DFT results

r²SCAN shifted to the HSE06 gap gives RbTiIO6 (#149) a refractive index at 589 nm (across c) of 1.91 and a refractive index at 589 nm (along c) of 1.77.
r²SCAN+U shifted to the HSE06 gap predicts that FeGe2O4 (#74) has a refractive index at 589 nm (along a) of 2.45, a refractive index at 589 nm (along b) of 2.46 and a refractive index at 589 nm (along c) of 2.58.
r²SCAN+rVV10 shifted to the HSE06 gap gives C13H12Br2N2Zn (#2) a refractive index at 589 nm (at 7° from a) of 1.70, a refractive index at 589 nm (at 20° from b) of 1.92 and a refractive index at 589 nm (nearly perpendicular to the ab plane) of 2.51.
r²SCAN+U shifted to the HSE06 gap gives Y3CrO6 (R-3) a refractive index at 589 nm (across c) of 1.96 and a refractive index at 589 nm (along c) of 1.94.
r²SCAN shifted to the HSE06 gap + spin-orbit coupling gives Tl4TeCl2 (#122) a refractive index at 589 nm (across c) of 3.87 and a refractive index at 589 nm (along c) of 3.45.
r²SCAN+rVV10 shifted to the HSE06 gap predicts that C17H16F2O2 (P-1) has a refractive index at 589 nm (at 41° from c) of 1.56, a refractive index at 589 nm (along a) of 1.77 and a refractive index at 589 nm (at 50° from c) of 1.93.
r²SCAN+rVV10 shifted to the HSE06 gap gives KNaPu2Br8 (#10) a refractive index at 589 nm (at 35° from a) of 1.70, a refractive index at 589 nm (along b) of 1.77 and a refractive index at 589 nm (at 38° from c) of 1.78.
r²SCAN shifted to the HSE06 gap predicts that CdZn2(PO4)2 (#2) has a refractive index at 589 nm (at 28° from c) of 1.71, a refractive index at 589 nm (at 16° from b) of 1.74 and a refractive index at 589 nm (at 30° from a) of 1.75.
r²SCAN shifted to the HSE06 gap gives KIn(SeO3)2 (Pnma) a refractive index at 589 nm (along a) of 1.78, a refractive index at 589 nm (along b) of 1.89 and a refractive index at 589 nm (along c) of 1.84.
r²SCAN shifted to the HSE06 gap gives silver fluoroborate (#63) a refractive index at 589 nm (along a) of 1.44, a refractive index at 589 nm (along b) of 1.45 and a refractive index at 589 nm (along c) of 1.44.
r²SCAN shifted to the HSE06 gap + spin-orbit coupling gives RbSnBr2Cl (I4/mcm) a refractive index at 589 nm (across c) of 2.56 and a refractive index at 589 nm (along c) of 2.40.
r²SCAN shifted to the HSE06 gap predicts that InAsO4·H2O (#2) has a refractive index at 589 nm (at 6° from c) of 1.74, a refractive index at 589 nm (at 33° from b) of 1.75 and a refractive index at 589 nm (at 52° from a) of 1.77.
r²SCAN shifted to the HSE06 gap gives Y2Zr8O19 (#115) a refractive index at 589 nm (across c) of 2.21 and a refractive index at 589 nm (along c) of 2.16. Experiment gives Zr0.8Y0.2O1.9 (alloy, Fm-3m) a refractive index of 1.93 (film, visible range, approximate, packing density about 0.90, transmittance and reflectance fit).
r²SCAN+rVV10 shifted to the HSE06 gap gives CsNpTiS4 (#2) a refractive index at 589 nm (at 30° from c) of 2.31, a refractive index at 589 nm (at 30° from b) of 2.55 and a refractive index at 589 nm (at 14° from a) of 2.70.
r²SCAN shifted to the HSE06 gap + spin-orbit coupling gives BaPb3Te4 (Cmmm) a refractive index at 589 nm (along a) of 4.54, a refractive index at 589 nm (along b) of 4.82 and a refractive index at 589 nm (along c) of 4.46.
r²SCAN shifted to the HSE06 gap gives La2(HPO3)3·2H2O (#2) a refractive index at 589 nm (at 34° from a) of 1.63, a refractive index at 589 nm (nearly perpendicular to the ac plane) of 1.64 and a refractive index at 589 nm (at 56° from c) of 1.66.
r²SCAN+U+rVV10 shifted to the HSE06 gap gives CsMgVCl6 (#5) a refractive index at 589 nm (at 37° from c) of 1.69, a refractive index at 589 nm (at 4° from b) of 1.71 and a refractive index at 589 nm (at 38° from a) of 1.71.
r²SCAN shifted to the HSE06 gap predicts that TlCuPO4 (C2/c) has a refractive index at 589 nm (at 33° from a) of 1.83, a refractive index at 589 nm (along b) of 1.97 and a refractive index at 589 nm (at 37° from c) of 1.98.
r²SCAN shifted to the HSE06 gap gives orthorhombic beryllium silicon nitride (#33) a refractive index at 589 nm (along a) of 2.04, a refractive index at 589 nm (along b) of 2.03 and a refractive index at 589 nm (along c) of 2.07.
r²SCAN shifted to the HSE06 gap predicts that SrBiGaO4 (Cmcm) has a refractive index at 589 nm (along a) of 2.02, a refractive index at 589 nm (along b) of 2.10 and a refractive index at 589 nm (along c) of 2.20.
r²SCAN shifted to the HSE06 gap + spin-orbit coupling gives Bi6HfO8(PO4)2 (#5) a refractive index at 589 nm (at 8° from a) of 2.17, a refractive index at 589 nm (along b) of 2.25 and a refractive index at 589 nm (nearly perpendicular to the ab plane) of 2.29.
r²SCAN+rVV10 shifted to the HSE06 gap predicts that thallous fluoride (#129) has a refractive index at 589 nm (across c) of 2.25 and a refractive index at 589 nm (along c) of 2.20. In experiments on TlF (Pbcm), the refractive index is 2.055 (at 589 nm).
r²SCAN+rVV10 shifted to the HSE06 gap gives Ga4TeSe3 (P63mc) a refractive index at 589 nm (across c) of 3.04 and a refractive index at 589 nm (along c) of 2.95.
r²SCAN shifted to the HSE06 gap gives Cs2Pa(BO3)2 (#166) a refractive index at 589 nm (across c) of 1.77 and a refractive index at 589 nm (along c) of 1.70.
r²SCAN+U shifted to the HSE06 gap gives Li3MnO2F2 (#65) a refractive index at 589 nm (along a) of 1.78, a refractive index at 589 nm (along b) of 1.57 and a refractive index at 589 nm (along c) of 1.89.
r²SCAN+rVV10 shifted to the HSE06 gap gives K3Ce3PaS8 (#166) a refractive index at 589 nm (across c) of 2.52 and a refractive index at 589 nm (along c) of 2.06.
r²SCAN shifted to the HSE06 gap + spin-orbit coupling gives Cs2PbCl4 (#139) a refractive index at 589 nm (across c) of 2.00 and a refractive index at 589 nm (along c) of 1.83.
r²SCAN+rVV10 shifted to the HSE06 gap predicts that dicesium selenide (#43) has a refractive index at 589 nm (along a) of 2.09, a refractive index at 589 nm (along b) of 2.05 and a refractive index at 589 nm (along c) of 2.06.
r²SCAN+U shifted to the HSE06 gap gives CaNiNpO6 (#15) a refractive index at 589 nm (at 12° from c) of 2.21, a refractive index at 589 nm (at 15° from a) of 2.54 and a refractive index at 589 nm (at 3° from b) of 2.62.
r²SCAN+rVV10 shifted to the HSE06 gap gives MgHgTe2 (#15) a refractive index at 589 nm (nearly perpendicular to the bc plane) of 2.97, a refractive index at 589 nm (along b) of 3.50 and a refractive index at 589 nm (at 5° from c) of 3.91.
r²SCAN+rVV10 shifted to the HSE06 gap predicts that KRhTe2 (R-3m) has a refractive index at 589 nm (across c) of 4.60 and a refractive index at 589 nm (along c) of 2.83.
r²SCAN+U shifted to the HSE06 gap predicts that MgNi(TeO3)2 (C2/c) has a refractive index at 589 nm (along b) of 2.17, a refractive index at 589 nm (at 18° from c) of 2.20 and a refractive index at 589 nm (at 14° from a) of 2.31.